DFT results

compound	system	functional	net spin moment [μB per atom]
AlCrP2S6	sheet	DFT-PBEsol	0.12